DFT results

K3Ba3AsP2 (space group Cmcm) by r2SCAN meta-GGA → electronic part of the relative permittivity (εel) 6.94
CsLa2CuSe4 (cesium lanthanum copper selenide) (space group Cmcm) by r2SCAN+rVV10 → κ_lat along the lowest-conductivity axis (T = 300 K, BTE, r²SCAN) 1.52 W m⁻¹ K⁻¹, coherence fraction κC/(κP + κC) at 300 K in vdW-corrected r2SCAN 8 %, mean relative phonon linewidth at 300 K (dispersion-corrected r2SCAN) 2.4 %, anisotropy factor κ_lat(max)/κ_lat(min) at T = 300 K from the BTE with the r2SCAN meta-GGA 1.70, κ-weighted median phonon MFP (r2SCAN, BTE, 300 K) 30.8 nm, isotopically pure average lattice thermal conductivity at 300 K (r2SCAN, BTE) 1.96 W m⁻¹ K⁻¹
LiMnAs (lithium manganese arsenide) (space group P4/nmm) by r2SCAN+rVV10 → formation energy per atom -0.70 eV per atom
Na2MgPt3 (space group R-3m) by r2SCAN meta-GGA → magnetic moment 0.00 μB per atom
anti-Ruddlesden–Popper Ba4As2O by r2SCAN+rVV10 → mh* along the heaviest direction 1.97 m_e, energy separation between the highest and second-highest valence bands at the VBM k-point 0.00 eV, minimum interband spacing to the next-higher band over near-edge electron states 0.51 eV, minimum energy spacing between the highest and second-highest valence bands near the band edge 0.00 eV, energy separation between the CBM and the opposite-spin conduction band edge 0.00 eV, depth of the highest opposite-spin valence state below the valence band maximum 0.00 eV
CsZr2Te6 (space group Immm) by DFT-LDA → formation energy per atom -0.87 eV per atom
CaMgTi2N4 (calcium magnesium titanium nitride) (space group R-3m) by r2SCAN meta-GGA → density 4.22 g/cm^3, E_hull (compound itself excluded from the hull) 29 meV per atom, cohesive energy (E_coh) 5.61 eV per atom
RbCaSb (rubidium calcium antimonide) (space group P4/nmm) by r2SCAN+rVV10 → magnetic moment 0.00 μB per atom